Relaxed structures from a DFT study of gaseous SbMe2(NEt2); name: (diethylamido)dimethylantimony

They can include metastable forms and fragments. An ion may have rearranged or come apart. Learned potentials proposed many of the starting structures.

The neutral form of SbMe2(NEt2) (6 C, 16 H, 1 N and 1 Sb atoms, singlet), relaxed in ωB97X-D3(BJ):
24
pbc="F F F"
Sb 1.67 -0.775 -0.35
C 1.262 -1.759 1.512
H 2.204 -2.137 1.939
H 0.802 -1.067 2.233
H 0.586 -2.611 1.351
C 2.643 0.888 0.57
H 2.83 1.671 -0.178
H 3.607 0.562 0.99
H 2.028 1.303 1.381
C -1.647 -1.701 -1.346
C -0.942 -0.389 -1.702
N -0.095 0.153 -0.648
C -0.799 0.827 0.431
C -1.127 2.283 0.098
H -0.908 -2.498 -1.155
H -2.266 -1.594 -0.441
H -2.302 -2.039 -2.166
H -0.321 -0.546 -2.601
H -1.693 0.37 -1.986
H -1.729 0.287 0.699
H -0.178 0.804 1.341
H -1.75 2.356 -0.807
H -0.2 2.849 -0.086
H -1.676 2.765 0.924

The cation of SbMe2(NEt2) (6 C, 16 H, 1 N and 1 Sb atoms, charge +1, doublet), relaxed in ωB97X-D3(BJ):
24
pbc="F F F"
Sb -0.082 0.579 -1.642
C -0.013 -1.312 -2.605
H -1.01 -1.769 -2.663
H 0.341 -1.128 -3.631
H 0.694 -1.985 -2.102
C 2.008 0.94 -1.664
H 2.273 1.8 -1.036
H 2.284 1.175 -2.704
H 2.56 0.044 -1.347
C -2.258 -0.642 1.414
C -1.064 -1.248 0.662
N -0.083 -0.241 0.303
C 0.679 0.379 1.374
C 0.326 1.859 1.553
H -2.978 -1.443 1.634
H -2.763 0.12 0.802
H -1.952 -0.189 2.368
H -1.401 -1.752 -0.254
H -0.555 -1.994 1.297
H 1.747 0.281 1.109
H 0.511 -0.181 2.306
H 0.924 2.272 2.378
H -0.738 1.988 1.797
H 0.551 2.447 0.65

The neutral form of SbMe(NEt2) (5 C, 13 H, 1 N and 1 Sb atoms, doublet), relaxed in ωB97X-D3(BJ):
20
pbc="F F F"
Sb -0.485 -0.186 2.2
C 1.434 0.708 2.543
H 1.518 1.693 2.061
H 2.242 0.056 2.179
H 1.555 0.84 3.628
C 0.158 1.894 -0.853
C 0.616 0.456 -0.597
N -0.318 -0.318 0.203
C -1.413 -0.943 -0.525
C -1.011 -2.252 -1.205
H -0.82 1.915 -1.358
H 0.88 2.436 -1.485
H 0.053 2.44 0.099
H 0.774 -0.06 -1.561
H 1.599 0.466 -0.102
H -2.24 -1.143 0.18
H -1.825 -0.24 -1.275
H -1.861 -2.689 -1.752
H -0.665 -2.98 -0.455
H -0.193 -2.094 -1.925

The cation of SbMe(NEt2) (5 C, 13 H, 1 N and 1 Sb atoms, charge +1, singlet), relaxed in ωB97X-D3(BJ):
20
pbc="F F F"
Sb -1.389 0.436 1.317
C 0.095 1.16 2.632
H 0.456 2.144 2.292
H 0.946 0.467 2.696
H -0.357 1.274 3.628
C 1.989 -0.81 0.007
C 1.178 0.448 -0.294
N -0.276 0.202 -0.243
C -0.832 -0.313 -1.507
C -2.306 -0.665 -1.451
H 3.063 -0.588 -0.073
H 1.791 -1.178 1.026
H 1.761 -1.62 -0.701
H 1.41 0.827 -1.301
H 1.432 1.249 0.412
H -0.65 0.454 -2.278
H -0.239 -1.197 -1.793
H -2.626 -1.039 -2.434
H -2.934 0.21 -1.218
H -2.515 -1.461 -0.716

The anion of SbMe(NEt2) (5 C, 13 H, 1 N and 1 Sb atoms, charge -1, singlet), relaxed in ωB97X-D3(BJ):
20
pbc="F F F"
Sb 0.855 -0.569 1.708
C 0.902 -2.661 1.073
H -0.121 -3.026 0.894
H 1.35 -3.261 1.885
H 1.499 -2.811 0.159
C 1.289 -0.379 -1.763
C 0.358 0.617 -1.079
N -0.325 0.032 0.06
C -1.531 0.754 0.414
C -1.325 2.166 0.983
H 2.067 -0.703 -1.053
H 0.727 -1.271 -2.088
H 1.782 0.076 -2.641
H 0.952 1.524 -0.82
H -0.406 0.953 -1.815
H -2.189 0.83 -0.482
H -2.075 0.154 1.163
H -0.713 2.114 1.899
H -0.807 2.821 0.263
H -2.291 2.64 1.239
